Computed values

Rb2GdCl5 (Pnma) by r²SCAN+rVV10 => Vzz at the Rb nucleus -2.06 ×10²¹ V/m², ηQ(Rb) 0.99, absolute value of the nuclear quadrupole coupling constant of rubidium 6.65 MHz, highest nuclear quadrupole resonance frequency of rubidium 3.83 MHz, Vzz at the Gd nucleus -8.73 ×10²¹ V/m², ηQ(Gd) 0.03